DFT results

Within harmonic transition-state theory on r²SCAN+rVV10//rev-vdW-DF2, the reaction CoCl2* + SiI3* → CoCl* + SiClI3* on Co/Si-terminated CoSi2(110) (remark: the same calculation in rev-vdW-DF2 missed its lab check on barriers; close to its periodic image, so may depend on the cell's size; only an estimate, as no saddle converged) is found to have a log10 k_fwd (s⁻¹ per site, unit coverages) at 200 °C of 6.3, a log10 k_fwd (s⁻¹ per site, unit coverages) at 300 °C of 7.5, a log10 k_fwd (s⁻¹ per site, unit coverages) at 400 °C of 8.4 and a log10 of the reverse rate constant in s⁻¹ at 300 °C, per site at unit coverages of 9.3.
Within harmonic transition-state theory on optB88-vdW//rev-vdW-DF2, the reaction PtCl2(CO)2* → PtCl2(CO)* + CO* on Si-terminated PtSi(011) (axes b < a < c) precovered with 2.5 H per nm² (cell cross-section 1.58 nm^2) (remark: the same calculation in rev-vdW-DF2 missed its lab check on clean surfaces' barriers; a pose with a barely broken bond is lower; an adsorbed state may be short-lived; it may split as it lands; a lower path, on which other bonds change too, may exist; may be too fast, as any rise to the separated fragments isn't counted) is found to have a 200 °C forward rate constant, log10(k/s⁻¹) of 9.8, a 300 °C forward rate constant, log10(k/s⁻¹) of 10.4 and a 400 °C forward rate constant, log10(k/s⁻¹) of 10.9.
Within harmonic transition-state theory on rev-vdW-DF2, the reaction BHI2* → BHI* + I* on Mo(110) (remark: this method missed its lab check on barriers; no saddle, as the path falls straight to the products; further bonds break past the saddle) is found to have a 200 °C forward rate constant, log10(k/s⁻¹) of 12.1, a 300 °C forward rate constant, log10(k/s⁻¹) of 12.2, a 400 °C forward rate constant, log10(k/s⁻¹) of 12.3, a log10 of the reverse rate constant in s⁻¹ at 300 °C, per site at unit coverages of -16.4 and a log10 of the reaction probability per incident gas molecule at 300 °C of 0.0.
SiH2Cl2* → SiHCl2* + H* over RuSi(110) in the CsCl structure type, Ru/Si-terminated, carrying 16.5 Ru/nm² (cell cross-section 0.97 nm^2) was studied in harmonic transition-state theory on RPBE//rev-vdW-DF2 (remark: the program warned about an electronic state; an adsorbed state may be short-lived; it may split as it lands; the surface itself rearranges; no saddle was found on the path; further bonds break past the saddle; the reactant is unbound in this method, so this means little), where its 200 °C forward rate constant, log10(k/s⁻¹) equals 13.0, its 300 °C forward rate constant, log10(k/s⁻¹) equals 13.1 and its 400 °C forward rate constant, log10(k/s⁻¹) equals 13.1.
Within harmonic transition-state theory on r²SCAN+rVV10//rev-vdW-DF2, the dissociation step *OC(O)CC(O)O → *CC(O)O + *CO2 on the (100) facet of Ir (remark: the same calculation in rev-vdW-DF2 missed its lab check on barriers) is found to have a 200 °C forward rate constant, log10(k/s⁻¹) of 0.4, a 300 °C forward rate constant, log10(k/s⁻¹) of 2.7, a 400 °C forward rate constant, log10(k/s⁻¹) of 4.4 and a log10 of the reverse rate constant in s⁻¹ at 300 °C, per site at unit coverages of 4.5.
Within harmonic transition-state theory on RPBE//rev-vdW-DF2, the reaction Ir(C2H4)2(Cp)* + H* → Ir(C2H4)2* + CpH* on Si-terminated IrSi(011) (axes b < a < c) (remark: the path may rise further; the barrier may be far too high, as the path may not begin at the reactant's lowest pose; only an estimate, as no saddle converged) is found to have a log10 k_fwd (s⁻¹ per site, unit coverages) at 200 °C of 3.5, a log10 k_fwd (s⁻¹ per site, unit coverages) at 300 °C of 5.5, a log10 k_fwd (s⁻¹ per site, unit coverages) at 400 °C of 7.0 and a log10 of the reverse rate constant in s⁻¹ at 300 °C, per site at unit coverages of -12.3.
SiCl4* ⟶ SiCl3* + Cl* on a 7.9 nm⁻² Cl-precovered, Si-terminated TaSi2(10-12) surface (cell cross-section 1.53 nm^2) was studied in harmonic transition-state theory on rev-vdW-DF2 (remark: this method missed its lab check on clean surfaces' barriers; the surface itself rearranges; the layer rearranges into a lower form than its reference; the layer has a lower arrangement that the search missed; the barrier may be too high, as the path starts above the reactants' lowest state; counts from the reactant's rearranged layer; the top may be too high, as its layer is in a higher form than the reactant's; may include a further rebuilding of the surface; DFT didn't follow the whole path; may be too fast, as any rise to the separated fragments isn't counted), where its 200 °C forward rate constant, log10(k/s⁻¹) equals -11.1, its 300 °C forward rate constant, log10(k/s⁻¹) equals -7.1 and its 400 °C forward rate constant, log10(k/s⁻¹) equals -4.3.
the reaction RhCp(CO)* → Rh(CO)* + (Cp)* on Rh(100) was studied in harmonic transition-state theory on RPBE//rev-vdW-DF2 (remark: a ligand is bound by another atom than usual; an adsorbate's ring lies on the surface, and has nearly left its metal), where its 200 °C forward rate constant, log10(k/s⁻¹) equals 8.4, its 300 °C forward rate constant, log10(k/s⁻¹) equals 9.2 and its 400 °C forward rate constant, log10(k/s⁻¹) equals 9.9.
Within harmonic transition-state theory on optB88-vdW//rev-vdW-DF2, the reaction Ru(chd)(CO)3* → Ru(chd)(CO)2* + CO* on Ru(10-15) (chd: 1,3-cyclohexadiene) (remark: the same calculation in rev-vdW-DF2 missed its lab check on barriers; the barrier may be far too high, as the path may not begin at the reactant's lowest pose; it probably has a faster way to split) is found to have a 200 °C forward rate constant, log10(k/s⁻¹) of 5.6, a 300 °C forward rate constant, log10(k/s⁻¹) of 6.7 and a 400 °C forward rate constant, log10(k/s⁻¹) of 7.4.
the reaction cyclo[C(CH3)(SiI)CHCHCHCH]* → cyclo[C(CH3)(Si)CHCHCHCH]* + I* on Si-terminated ZrSi2(021) (axes c < a < b) was studied in harmonic transition-state theory on r²SCAN+rVV10//rev-vdW-DF2 (remark: the same calculation in rev-vdW-DF2 missed its lab check on barriers), where its 200 °C forward rate constant, log10(k/s⁻¹) equals 10.4, its 300 °C forward rate constant, log10(k/s⁻¹) equals 11.1, its 400 °C forward rate constant, log10(k/s⁻¹) equals 11.6 and its log10 of the reverse rate constant in s⁻¹ at 300 °C, per site at unit coverages equals 0.4.
Within harmonic transition-state theory on r²SCAN+rVV10//rev-vdW-DF2, the RhCl(CO)2* → RhCl(CO)* + CO* step on MnP-type RhSi(011) (setting b < a < c) with Si termination and 12.6 Si atoms nm⁻² of precoverage (cell cross-section 1.58 nm^2) (remark: the same calculation in rev-vdW-DF2 missed its lab check on clean surfaces' barriers; the surface itself rearranges; an adsorbed state may be short-lived; it may split as it lands; the search may have missed a lower arrangement of the layer; only an estimate, as no saddle converged; may be too fast, as any rise to the separated fragments isn't counted) is found to have a 200 °C forward rate constant, log10(k/s⁻¹) of 0.1, a 300 °C forward rate constant, log10(k/s⁻¹) of 2.5 and a 400 °C forward rate constant, log10(k/s⁻¹) of 4.2.
the reaction Ru(chd)(CO)3* → Ru(chd)(CO)2* + CO* on Al-terminated RuAl(100) precovered with 4.3 C2H5 per nm² (1.61 nm² cell, chd: 1,3-cyclohexadiene) was studied in harmonic transition-state theory on r²SCAN+rVV10//rev-vdW-DF2 (remark: the same calculation in rev-vdW-DF2 missed its lab check on clean surfaces' barriers; the saddle has no imaginary mode on a rigid slab; DFT didn't follow the whole path; may be too fast, as any rise to the separated fragments isn't counted), where its 200 °C forward rate constant, log10(k/s⁻¹) equals -2.9, its 300 °C forward rate constant, log10(k/s⁻¹) equals -0.7, its 400 °C forward rate constant, log10(k/s⁻¹) equals 0.8 and its log10 of the reactive sticking coefficient at 300 °C, neglecting site blocking by the layer equals -12.2.